IrBa6P2Br3 (C2/m) was studied in r2SCAN+rVV10, where its average second-order on-site IFC of Ba atoms equals 64 N/m, its average second-order on-site IFC of Ir atoms equals 44 N/m, its average second-order on-site IFC of P atoms equals 77 N/m and its average second-order on-site IFC of Br atoms equals 30 N/m.
Within r2SCAN, 24R-silicon carbide is found to have an average second-order on-site IFC of Si atoms of 421 N/m and an average second-order on-site IFC of C atoms of 406 N/m.
pyrochlore cadmium pyrotantalate was studied in r2SCAN, where its average second-order on-site IFC of Cd atoms equals 93 N/m, its average second-order on-site IFC of Ta atoms equals 469 N/m and its average second-order on-site IFC of O atoms equals 210 N/m.
CsVS2O8 (P-3) was studied in r2SCAN+U, where its average second-order on-site IFC of Cs atoms equals 33 N/m, its average second-order on-site IFC of V atoms equals 325 N/m, its average second-order on-site IFC of S atoms equals 1203 N/m and its average second-order on-site IFC of O atoms equals 363 N/m.
beta-RhLiO2 was studied in r2SCAN, where its average second-order on-site IFC of Li atoms equals 30 N/m, its average second-order on-site IFC of Rh atoms equals 501 N/m and its average second-order on-site IFC of O atoms equals 200 N/m.
Within r2SCAN, YBaSi4N7 (P63mc) is found to have an average second-order on-site IFC of Ba atoms of 121 N/m, an average second-order on-site IFC of Y atoms of 242 N/m, an average second-order on-site IFC of Si atoms of 522 N/m and an average second-order on-site IFC of N atoms of 351 N/m.
Within r2SCAN, Co3Ta (R-3m) is found to have an average second-order on-site IFC of Ta atoms of 187 N/m and an average second-order on-site IFC of Co atoms of 170 N/m.
Within r2SCAN+rVV10, ZnBa2AsN (P21/m) is found to have an average second-order on-site IFC of Ba atoms of 75 N/m, an average second-order on-site IFC of Zn atoms of 130 N/m, an average second-order on-site IFC of As atoms of 87 N/m and an average second-order on-site IFC of N atoms of 113 N/m.
ferric arsenate (P-1) was studied in r2SCAN+U, where its average second-order on-site IFC of Fe atoms equals 301 N/m, its average second-order on-site IFC of As atoms equals 759 N/m and its average second-order on-site IFC of O atoms equals 276 N/m.
Within r2SCAN, NaGeSbO5 (C2/c) is found to have an average second-order on-site IFC of Na atoms of 52 N/m, an average second-order on-site IFC of Ge atoms of 582 N/m, an average second-order on-site IFC of Sb atoms of 607 N/m and an average second-order on-site IFC of O atoms of 267 N/m.
Within r2SCAN, ZrHf2Ca3N6 (C2/m) is found to have an average second-order on-site IFC of Ca atoms of 158 N/m, an average second-order on-site IFC of Hf atoms of 272 N/m, an average second-order on-site IFC of Zr atoms of 270 N/m and an average second-order on-site IFC of N atoms of 184 N/m.
MgNb2S4 (Pnnm) was studied in r2SCAN, where its average second-order on-site IFC of Mg atoms equals 89 N/m, its average second-order on-site IFC of Nb atoms equals 320 N/m and its average second-order on-site IFC of S atoms equals 181 N/m.